{"compound": "Mn₃N₂", "space_group": "P4/mmm, #123", "system": "Ge atom occupying a Mn lattice site (5-fold site), 1 out of 24", "method": "PBEsol", "electronic density of states near the Fermi level (within about 0.4 eV) [states/eV per atom]": 0.642, "spin polarization P close to the Fermi level [%]": 1.59, "cell spin magnetic moment [μ_B]": 2.665, "maximum spin magnetic moment on a single atom [μ_B]": 2.703}
{"compound": "La5Rh2Ge", "space_group": "Fmmm", "method": "HSE06", "electronic density of states near the Fermi level (within about 0.4 eV) [states/eV per atom]": 0.736}
{"compound": "HfZrW4", "space_group": "F-43m", "method": "r2SCAN", "electronic density of states near the Fermi level (within about 0.4 eV) [states/eV per atom]": 0.423, "Hill shear modulus [GPa]": 97.50, "aggregate Young's modulus Y (VRH) [GPa]": 255.9, "second-order elastic constant C11 [GPa]": 340.1, "second-order elastic constant C12 [GPa]": 171.3, "second-order elastic constant C44 [GPa]": 107.4}
{"compound": "Hf2TaW3Sn2", "space_group": "Cm", "method": "PBEsol", "electronic density of states near the Fermi level (within about 0.4 eV) [states/eV per atom]": 0.573, "alloy formation enthalpy from the P21/m parent compounds HfW₂Sn and HfTa₂Sn [meV atom⁻¹]": -18.92}
{"compound": "Ni₈Co₄Fe₃Mn", "space_group": "Pmm2, #25", "method": "r2SCAN", "electronic density of states near the Fermi level (within about 0.4 eV) [states/eV per atom]": 0.609, "spin polarization P close to the Fermi level [%]": -52.55, "maximum spin magnetic moment on a single atom [μ_B]": 3.568}
{"compound": "Bi₄Sn₂In₅", "space_group": "P2/m, #10", "method": "HISS", "electronic density of states near the Fermi level (within about 0.4 eV) [states/eV per atom]": 0.420}
{"compound": "NbHf₃Sc₂N₆", "space_group": "C2/m, #12", "system": "S atom occupying a N lattice site (site 1 of 2), 1 out of 18", "method": "HSE12s", "electronic density of states near the Fermi level (within about 0.4 eV) [states/eV per atom]": 0.199}
{"compound": "Bi₃Hf₂Cu", "space_group": "P4̄m2, #115", "system": "Zn atom occupying a Cu lattice site, 1 out of 4", "method": "r2SCAN+SOC", "electronic density of states near the Fermi level (within about 0.4 eV) [states/eV per atom]": 0.501}
{"compound": "VTi₇Si₈", "space_group": "Pmmm, #47", "system": "Ta atom occupying a Ti lattice site (site 5 of 5), 1 out of 14", "method": "r2SCAN", "electronic density of states near the Fermi level (within about 0.4 eV) [states/eV per atom]": 0.593}
{"compound": "Ni₆RhFe", "space_group": "P4/mmm, #123", "method": "r2SCAN", "electronic density of states near the Fermi level (within about 0.4 eV) [states/eV per atom]": 0.981, "spin polarization P close to the Fermi level [%]": -68.06, "maximum spin magnetic moment on a single atom [μ_B]": 3.140}
{"compound": "Sn₂GeTe₄", "space_group": "P1̄, #2", "system": "neutral Kr interstitial defect, supercell of 35 atoms", "method": "r2SCAN+rVV10+SOC", "electronic density of states near the Fermi level (within about 0.4 eV) [states/eV per atom]": 0.402}
{"compound": "Ni₇HfAs₂", "space_group": "I4/mmm, #139", "system": "neutral Hf-site vacancy, supercell of 50 atoms", "method": "r2SCAN", "electronic density of states near the Fermi level (within about 0.4 eV) [states/eV per atom]": 0.507}
{"compound": "Cr3Si-type AlNb₃", "system": "Co atom occupying a Nb lattice site, 1 out of 24", "method": "r2SCAN", "electronic density of states near the Fermi level (within about 0.4 eV) [states/eV per atom]": 1.080}
{"compound": "HgSbP", "space_group": "P3m1, #156", "system": "S atom occupying a Sb lattice site, 1 out of 9", "method": "PBEsol", "electronic density of states near the Fermi level (within about 0.4 eV) [states/eV per atom]": 0.352}
{"compound": "TaMoCuAl8", "space_group": "Cm", "system": "neutral Mo-on-Al antisite (next to 7 Al, 3 Cu and 2 Mo), 33-atom cell", "method": "SG4", "electronic density of states near the Fermi level (within about 0.4 eV) [states/eV per atom]": 0.357}
{"compound": "As₈Te₃", "space_group": "C2/m, #12", "method": "rev-vdW-DF2", "remark": "doubtful: the average over energy may be far from the value at the Fermi level itself, and can even change the other way", "electronic density of states near the Fermi level (within about 0.4 eV) [states/eV per atom]": 0.208}